| Compound | Symmetry | Case | measured | Functional | Remark | Result |
|---|---|---|---|---|---|---|
| Ba2Sr2AsSbBr2 | P2/m | - | - | PET-MAD-S 1.6 (machine-learned potential) | - | volume 38.2 Å3/atom |
| InGa2Si | Pmmm | on the lattice of InGa2Al | - | HSE | - | calculated bandgap energy 0.00 eV |
| Ca2Si | Fm-3m | +1.5% uniaxial strain along [001] | unstrained Ca2Si (Pnma): band gap = 0.9 eV (298 K, from conductivity slope or optical absorption edge, not stated which) | HSE | - | calculated smallest direct gap 1.044 eV |
| CaMg3P2N6 | P1 | - | - | HLE17 | - | electron effective mass 0.42 m0 |
| Cs2PbSeSO8 | R3m | - | - | r²SCAN | - | mean clamped-ion dielectric constant 3.008; mean long-wavelength refractive index 1.734; optical anisotropy Δn (ne − no) -0.071 |
| Be3ZnSe4 | P-43m | at 10 GPa | - | LDA | - | mean clamped-ion dielectric constant 6.528; mean long-wavelength refractive index 2.555; optical anisotropy Δn (ne − no) 0.000 |
| In4AsP3 | Cm | on the lattice of In4SbP3 | - | GGA-PBEsol | without LO-TO splitting | top zone-centre optical mode 294 1/cm |
| Rb2SeF6 | Fm-3m | - | - | HSEsol | - | calculated smallest direct gap 5.765 eV |